According to r2SCAN molecular dynamics, the recoil ejection of AlF2 from the surface of reconstructed a-Al2O3 surface with F (kick along the outward normal to the group AlF2 as a whole with ligands that it shared with its neighbours, which has 4 Al-O and 2 F-Al bonds to the surface and whose Al lies 2.99 Å below the highest atom, 1.11 nm² cell at 0 K, one trajectory after a recoil of 22.45 eV) (remark: a learned potential made the glass) has a mag. moment on the AlF2 (atomic spheres, 6.69 fs) of 0.00 Bohr magnetons, a mag. moment on the AlF2 (atomic spheres, 13.68 fs) of 0.00 Bohr magnetons, a mag. moment on the AlF2 (atomic spheres, 20.86 fs) of 0.00 Bohr magnetons, a mag. moment on the AlF2 (atomic spheres, 29.38 fs) of 0.00 Bohr magnetons, a mag. moment on the AlF2 (atomic spheres, 37.49 fs) of 0.00 Bohr magnetons and a mag. moment on the AlF2 (atomic spheres, 47.6 fs) of 0.00 Bohr magnetons.